DFT results

[N12] LaTiSb2 [P4/nmm, tetragonal]: density of states within about 0.4 eV of the Fermi level = 0.880 states/eV per atom
[GGA-PBEsol] In3TeSeS2 [P-1, triclinic]: density of states within about 0.4 eV of the Fermi level = 0.207 states/eV per atom, energy of mixing from In3Se2S2 and In3Te2S2 in the C2/m structure = 2.557 meV/atom